Relaxed structures from a DFT study of Se on P's site at the In core of the 30° Shockley partial in InP (F-43m)

They can include metastable forms and reference structures, such as a clean host or a free molecule. Learned potentials proposed many of the starting structures, and made any amorphous part.

The defect in the perfect supercell (In288P287Se, charge +1), relaxed in r2SCAN:
576
Lattice="21.7031 -20.4618 0 21.7031 20.4618 0 0 0 16.707" pbc="T T T"
P 21.704 -17.903 0
In 24.117 -17.051 0
P 16.881 -14.49 0
P 24.114 -14.494 0
In 19.293 -13.638 0
In 26.525 -13.644 0
P 12.058 -11.082 0
P 19.291 -11.082 0
P 26.523 -11.085 0
In 14.469 -10.229 0
In 21.702 -10.23 0
In 28.933 -10.237 0.003
P 14.468 -7.672 0
P 21.702 -7.673 0
P 28.932 -7.676 0.001
In 9.647 -6.82 0
In 16.88 -6.82 0
In 24.111 -6.821 0
In 31.339 -6.835 0.017
P 9.646 -4.263 0
P 16.879 -4.263 0
P 24.111 -4.263 0
P 38.596 -4.273 0.021
In 4.827 -3.41 0
In 12.058 -3.411 0
In 19.29 -3.41 0
In 26.517 -3.407 0.001
P 4.824 -0.853 0
P 12.057 -0.853 0
P 19.291 -0.853 0
P 26.522 -0.851 0
P 40.997 -0.851 0.001
P 33.761 -0.825 -0.001
In 0.007 0.003 0
In 7.236 -0.001 0
In 14.468 -0.002 0
In 21.701 0 0
In 28.927 0.008 0.006
In 36.182 0.013 0.017
P 7.234 2.557 0
P 14.469 2.557 0
P 21.703 2.558 0
P 28.935 2.561 0
P 36.173 2.564 0.001
In 9.646 3.407 0
In 16.88 3.407 0
In 24.113 3.411 0
In 31.344 3.417 0.001
In 38.587 3.418 0.003
P 9.645 5.966 0
P 16.881 5.966 0
P 24.115 5.968 0
P 31.349 5.971 0
In 12.056 6.812 0
In 19.294 6.816 0.001
In 26.526 6.822 0
In 33.76 6.824 0
P 12.056 9.375 0.001
P 19.295 9.375 0.001
P 26.527 9.379 0
In 14.473 10.207 0.007
In 21.708 10.228 0
In 28.938 10.232 0
P 14.483 12.779 0.022
P 21.707 12.787 0.001
P 28.938 12.789 0
In 24.12 13.641 0.001
P 24.117 16.198 0
In 19.315 17.056 0.007
In 33.678 -3.351 0.139
In 20.501 -17.048 2.089
P 20.497 -14.492 2.089
P 27.73 -14.495 2.089
In 15.676 -13.637 2.089
In 22.909 -13.64 2.089
P 15.675 -11.081 2.088
P 22.907 -11.083 2.088
P 30.14 -11.087 2.09
In 10.852 -10.229 2.088
In 18.086 -10.229 2.089
In 25.317 -10.233 2.089
P 10.852 -7.673 2.088
P 18.085 -7.672 2.088
P 25.317 -7.675 2.088
P 32.549 -7.682 2.096
In 13.263 -6.82 2.088
In 20.496 -6.82 2.088
In 27.725 -6.824 2.091
In 34.953 -6.835 2.102
P 6.03 -4.263 2.088
P 13.263 -4.263 2.088
P 20.496 -4.263 2.088
P 27.723 -4.265 2.089
P 34.98 -4.273 2.107
In 8.442 -3.411 2.088
In 15.674 -3.411 2.088
In 22.905 -3.409 2.089
In 30.124 -3.406 2.102
In 37.387 -3.394 2.102
P 1.207 -0.852 2.089
P 8.44 -0.853 2.088
P 15.674 -0.853 2.088
P 22.907 -0.852 2.089
P 30.141 -0.851 2.089
P 37.384 -0.845 2.096
In 3.621 0.001 2.088
In 10.852 -0.002 2.088
In 18.085 -0.001 2.088
In 25.315 0.002 2.09
In 32.544 0.017 2.102
In 39.8 0.008 2.092
P 3.617 2.558 2.089
P 10.851 2.557 2.089
P 18.086 2.557 2.088
P 25.319 2.558 2.089
P 32.554 2.567 2.089
P 39.791 2.562 2.089
In 6.029 3.408 2.089
In 13.263 3.406 2.088
In 20.497 3.409 2.089
In 27.728 3.414 2.09
In 34.967 3.418 2.091
P 13.263 5.966 2.089
P 20.498 5.967 2.089
P 27.732 5.97 2.089
P 34.967 5.972 2.089
In 8.438 6.815 2.089
In 15.676 6.811 2.09
In 22.91 6.82 2.089
In 30.142 6.824 2.089
P 15.679 9.373 2.094
P 22.91 9.378 2.089
P 30.144 9.38 2.088
In 10.848 10.217 2.092
In 18.091 10.225 2.09
In 25.322 10.231 2.089
P 18.09 12.786 2.092
P 25.322 12.788 2.089
In 20.505 13.638 2.09
In 27.734 13.642 2.089
P 20.504 16.197 2.094
In 22.918 17.053 2.09
P 21.704 -17.903 4.177
In 24.117 -17.051 4.177
P 16.881 -14.491 4.177
P 24.114 -14.494 4.177
In 19.293 -13.639 4.177
In 26.525 -13.643 4.177
P 12.058 -11.082 4.177
P 19.291 -11.082 4.177
P 26.524 -11.085 4.177
In 14.469 -10.229 4.177
In 21.702 -10.23 4.177
In 28.934 -10.235 4.178
P 14.469 -7.672 4.177
P 21.701 -7.673 4.177
P 28.933 -7.676 4.178
In 9.647 -6.82 4.177
In 16.88 -6.82 4.177
In 24.111 -6.821 4.177
In 31.34 -6.823 4.184
P 9.646 -4.263 4.177
P 16.879 -4.262 4.177
P 24.111 -4.263 4.177
P 31.347 -4.264 4.178
P 38.588 -4.264 4.179
In 4.827 -3.41 4.177
In 12.058 -3.411 4.177
In 19.29 -3.41 4.177
In 26.519 -3.408 4.18
In 33.754 -3.406 4.193
P 4.824 -0.853 4.177
P 12.057 -0.853 4.177
P 19.291 -0.853 4.177
P 26.524 -0.852 4.177
P 33.761 -0.851 4.178
P 40.998 -0.851 4.179
In 0.006 0.003 4.178
In 7.236 -0.001 4.177
In 14.468 -0.002 4.177
In 21.701 0 4.177
In 28.932 0.004 4.179
In 36.171 0.009 4.184
P 7.234 2.557 4.177
P 14.469 2.557 4.177
P 21.703 2.558 4.177
P 28.937 2.559 4.177
P 36.173 2.562 4.178
In 9.646 3.407 4.177
In 16.88 3.407 4.177
In 24.113 3.411 4.177
In 31.345 3.417 4.18
In 38.586 3.416 4.178
P 9.645 5.966 4.177
P 16.881 5.966 4.178
P 24.115 5.968 4.177
P 31.349 5.972 4.177
In 12.056 6.814 4.178
In 19.293 6.817 4.177
In 26.526 6.822 4.177
In 33.76 6.825 4.177
P 12.057 9.374 4.178
P 19.294 9.377 4.178
P 26.527 9.379 4.177
In 14.468 10.223 4.179
In 21.706 10.229 4.177
In 28.938 10.232 4.177
P 14.471 12.785 4.179
P 21.705 12.787 4.178
P 28.938 12.789 4.177
In 16.883 13.639 4.178
In 24.118 13.641 4.177
P 24.117 16.198 4.178
In 19.298 17.055 4.179
In 20.501 -17.048 6.265
P 20.497 -14.492 6.265
P 27.731 -14.495 6.265
In 15.675 -13.637 6.265
In 22.909 -13.641 6.265
P 15.675 -11.082 6.265
P 22.907 -11.084 6.265
P 30.141 -11.087 6.265
In 10.852 -10.229 6.265
In 18.086 -10.229 6.265
In 25.318 -10.232 6.265
P 10.852 -7.672 6.265
P 18.085 -7.672 6.265
P 25.317 -7.674 6.265
P 32.554 -7.677 6.265
In 13.263 -6.82 6.265
In 20.496 -6.82 6.265
In 27.725 -6.822 6.265
In 34.963 -6.827 6.265
P 6.03 -4.263 6.265
P 13.263 -4.263 6.265
P 20.495 -4.263 6.265
P 27.729 -4.264 6.265
P 34.972 -4.267 6.265
In 8.442 -3.411 6.265
In 15.674 -3.41 6.265
In 22.904 -3.409 6.265
In 30.136 -3.407 6.265
In 37.382 -3.405 6.265
P 1.208 -0.852 6.265
P 8.44 -0.853 6.265
P 15.674 -0.853 6.265
P 22.908 -0.852 6.265
P 30.142 -0.852 6.265
P 37.381 -0.85 6.265
In 3.621 0 6.265
In 10.852 -0.002 6.265
In 18.085 -0.001 6.265
In 25.316 0.002 6.265
In 32.55 0.006 6.265
In 39.794 0.006 6.265
P 3.617 2.558 6.265
P 10.851 2.556 6.265
P 18.086 2.557 6.265
P 25.32 2.558 6.265
P 32.555 2.56 6.265
P 39.791 2.561 6.265
In 6.029 3.409 6.265
In 13.263 3.406 6.265
In 20.497 3.409 6.265
In 27.729 3.413 6.265
In 34.965 3.417 6.265
P 13.263 5.965 6.265
P 20.498 5.967 6.265
P 27.732 5.969 6.265
P 34.967 5.972 6.265
In 8.439 6.816 6.265
In 15.674 6.815 6.265
In 22.91 6.82 6.265
In 30.142 6.824 6.265
P 15.676 9.376 6.265
P 22.911 9.377 6.265
P 30.144 9.38 6.265
In 10.848 10.224 6.265
In 18.088 10.228 6.265
In 25.322 10.231 6.265
P 18.087 12.788 6.265
P 25.322 12.788 6.265
In 20.501 13.64 6.265
In 27.734 13.641 6.265
P 20.5 16.198 6.265
In 22.914 17.053 6.265
In 31.34 -6.823 8.346
In 33.754 -3.406 8.338
In 36.171 0.009 8.347
P 21.704 -17.903 8.353
In 24.117 -17.051 8.353
P 16.881 -14.491 8.353
P 24.114 -14.494 8.353
In 19.293 -13.639 8.353
In 26.525 -13.643 8.353
P 12.058 -11.082 8.354
P 19.291 -11.082 8.354
P 26.524 -11.085 8.353
In 14.469 -10.229 8.353
In 21.702 -10.23 8.353
In 28.934 -10.235 8.352
P 14.469 -7.672 8.354
P 21.701 -7.673 8.354
P 28.933 -7.676 8.352
In 9.647 -6.82 8.354
In 16.88 -6.82 8.354
In 24.111 -6.821 8.353
P 9.646 -4.263 8.354
P 16.879 -4.263 8.354
P 24.111 -4.263 8.353
P 31.347 -4.264 8.353
P 38.588 -4.264 8.351
In 4.827 -3.41 8.353
In 12.058 -3.411 8.354
In 19.29 -3.41 8.354
In 26.518 -3.408 8.35
P 4.824 -0.853 8.354
P 12.057 -0.853 8.354
P 19.291 -0.853 8.354
P 26.524 -0.852 8.354
P 33.761 -0.851 8.353
P 40.998 -0.851 8.352
In 0.006 0.003 8.353
In 7.236 -0.001 8.354
In 14.468 -0.002 8.354
In 21.701 0 8.353
In 28.932 0.004 8.351
P 7.234 2.557 8.354
P 14.469 2.557 8.354
P 21.703 2.558 8.353
P 28.937 2.559 8.354
P 36.173 2.562 8.352
In 9.646 3.407 8.353
In 16.88 3.407 8.353
In 24.113 3.411 8.353
In 31.345 3.417 8.351
In 38.586 3.416 8.352
P 9.645 5.966 8.353
P 16.881 5.966 8.353
P 24.115 5.968 8.354
P 31.349 5.971 8.353
In 12.056 6.814 8.353
In 19.293 6.818 8.353
In 26.526 6.822 8.353
In 33.76 6.825 8.353
P 12.057 9.374 8.352
P 19.294 9.377 8.352
P 26.527 9.379 8.354
In 14.468 10.223 8.351
In 21.706 10.229 8.353
In 28.938 10.232 8.354
P 14.471 12.785 8.351
P 21.705 12.787 8.352
P 28.938 12.789 8.354
In 16.883 13.639 8.352
In 24.118 13.641 8.353
P 24.117 16.198 8.352
In 19.298 17.055 8.351
In 20.502 -17.048 10.441
P 20.497 -14.492 10.442
P 27.73 -14.495 10.442
In 15.676 -13.637 10.441
In 22.909 -13.64 10.442
P 15.675 -11.081 10.442
P 22.907 -11.083 10.442
P 30.14 -11.087 10.441
In 10.852 -10.229 10.442
In 18.086 -10.229 10.442
In 25.317 -10.233 10.441
P 10.852 -7.673 10.442
P 18.085 -7.672 10.442
P 25.317 -7.675 10.442
P 32.549 -7.682 10.434
In 13.263 -6.82 10.442
In 20.496 -6.82 10.442
In 27.725 -6.824 10.439
In 34.953 -6.836 10.429
P 6.03 -4.263 10.442
P 13.263 -4.263 10.442
P 20.496 -4.263 10.442
P 27.723 -4.265 10.441
P 34.98 -4.273 10.424
In 8.442 -3.411 10.442
In 15.674 -3.411 10.442
In 22.905 -3.409 10.441
In 30.123 -3.406 10.428
In 37.387 -3.394 10.428
P 1.207 -0.852 10.441
P 8.44 -0.853 10.442
P 15.674 -0.853 10.442
P 22.907 -0.852 10.442
P 30.141 -0.851 10.442
P 37.384 -0.845 10.434
In 3.621 0.001 10.442
In 10.852 -0.002 10.442
In 18.085 -0.001 10.442
In 25.315 0.002 10.44
In 32.545 0.017 10.429
In 39.8 0.008 10.438
P 3.617 2.558 10.442
P 10.851 2.557 10.442
P 18.086 2.557 10.442
P 25.319 2.558 10.442
P 32.554 2.567 10.441
P 39.791 2.562 10.441
In 6.029 3.408 10.442
In 13.263 3.406 10.442
In 20.497 3.409 10.442
In 27.728 3.414 10.441
In 34.967 3.418 10.439
P 13.263 5.966 10.441
P 20.498 5.967 10.441
P 27.732 5.97 10.442
P 34.967 5.972 10.442
In 8.438 6.815 10.441
In 15.675 6.812 10.441
In 22.91 6.82 10.442
In 30.142 6.824 10.441
P 15.679 9.373 10.436
P 22.91 9.378 10.441
P 30.144 9.38 10.442
In 10.848 10.217 10.438
In 18.091 10.225 10.441
In 25.322 10.231 10.442
P 18.09 12.786 10.439
P 25.322 12.788 10.441
In 20.505 13.638 10.441
In 27.734 13.642 10.442
P 20.504 16.197 10.436
In 22.918 17.053 10.441
In 33.677 -3.352 12.39
P 21.704 -17.903 12.53
In 24.117 -17.051 12.53
P 16.881 -14.49 12.53
P 24.114 -14.494 12.53
In 19.293 -13.638 12.53
In 26.525 -13.644 12.53
P 12.058 -11.082 12.53
P 19.291 -11.082 12.53
P 26.523 -11.085 12.53
In 14.469 -10.229 12.53
In 21.702 -10.23 12.53
In 28.932 -10.237 12.527
P 14.468 -7.672 12.53
P 21.702 -7.673 12.53
P 28.932 -7.677 12.53
In 9.647 -6.82 12.53
In 16.88 -6.82 12.53
In 24.111 -6.821 12.53
In 31.339 -6.836 12.513
P 9.646 -4.263 12.53
P 16.879 -4.263 12.53
P 24.111 -4.263 12.53
P 31.323 -4.273 12.532
P 38.596 -4.273 12.508
In 4.827 -3.41 12.53
In 12.058 -3.411 12.53
In 19.29 -3.41 12.53
In 26.517 -3.407 12.529
P 4.824 -0.853 12.53
P 12.057 -0.853 12.53
P 19.291 -0.853 12.53
P 26.522 -0.851 12.53
P 40.997 -0.851 12.529
P 33.761 -0.826 12.532
In 0.007 0.003 12.53
In 7.236 -0.001 12.53
In 14.468 -0.002 12.53
In 21.701 0 12.53
In 28.927 0.007 12.525
In 36.182 0.013 12.513
P 7.234 2.557 12.53
P 14.469 2.557 12.53
P 21.703 2.558 12.53
P 28.935 2.561 12.53
P 36.173 2.564 12.53
In 9.646 3.407 12.53
In 16.88 3.407 12.53
In 24.113 3.411 12.53
In 31.344 3.417 12.53
In 38.587 3.417 12.528
P 9.645 5.966 12.53
P 16.881 5.966 12.53
P 24.115 5.968 12.53
P 31.349 5.971 12.53
In 12.057 6.812 12.53
In 19.294 6.816 12.53
In 26.526 6.822 12.53
In 33.76 6.824 12.53
P 12.057 9.375 12.529
P 19.295 9.375 12.529
P 26.527 9.379 12.53
In 14.473 10.207 12.524
In 21.708 10.228 12.53
In 28.938 10.232 12.53
P 14.482 12.78 12.509
P 21.707 12.787 12.529
P 28.938 12.789 12.53
In 16.901 13.627 12.533
In 24.12 13.641 12.53
P 24.117 16.198 12.53
In 19.315 17.055 12.524
In 20.504 -17.046 14.619
P 20.498 -14.491 14.619
P 27.73 -14.496 14.619
In 15.675 -13.638 14.619
In 22.91 -13.64 14.619
P 15.674 -11.082 14.619
P 22.908 -11.083 14.619
P 30.135 -11.089 14.619
In 10.852 -10.229 14.619
In 18.085 -10.229 14.619
In 25.318 -10.232 14.619
P 10.852 -7.673 14.619
P 18.085 -7.673 14.619
P 25.318 -7.674 14.619
P 32.529 -7.682 14.618
In 34.966 -6.997 14.619
In 13.263 -6.82 14.619
In 20.495 -6.82 14.619
In 27.726 -6.822 14.618
P 6.03 -4.263 14.619
P 13.263 -4.263 14.619
P 20.495 -4.263 14.619
P 27.725 -4.264 14.618
Se 34.967 -4.263 14.618
In 8.442 -3.411 14.619
In 15.674 -3.411 14.619
In 22.904 -3.409 14.619
In 30.123 -3.394 14.618
In 37.543 -3.352 14.618
P 1.207 -0.852 14.619
P 8.44 -0.853 14.619
P 15.674 -0.853 14.619
P 22.907 -0.852 14.619
P 30.132 -0.845 14.619
P 37.377 -0.825 14.619
In 3.621 0 14.619
In 10.852 -0.002 14.619
In 18.085 -0.001 14.619
In 25.315 0.003 14.619
In 32.533 0.013 14.619
In 39.808 0.017 14.619
P 3.617 2.558 14.619
P 10.851 2.557 14.619
P 18.086 2.557 14.619
P 25.319 2.559 14.619
P 32.554 2.564 14.619
P 39.791 2.567 14.619
In 6.029 3.408 14.619
In 13.263 3.406 14.619
In 20.497 3.409 14.619
In 27.728 3.414 14.619
In 34.966 3.416 14.619
P 13.263 5.966 14.619
P 20.498 5.967 14.619
P 27.732 5.969 14.619
P 34.966 5.97 14.619
In 8.438 6.812 14.619
In 15.675 6.813 14.619
In 22.91 6.819 14.619
In 30.142 6.824 14.619
P 15.677 9.375 14.619
P 22.911 9.377 14.619
P 30.144 9.38 14.619
In 10.842 10.207 14.619
In 18.092 10.218 14.619
In 25.323 10.231 14.619
P 18.098 12.78 14.618
P 25.322 12.788 14.619
In 20.512 13.64 14.619
In 27.734 13.641 14.619
P 20.501 16.198 14.619
In 22.917 17.053 14.619
P 31.324 -4.272 16.705
In 16.901 13.626 16.704
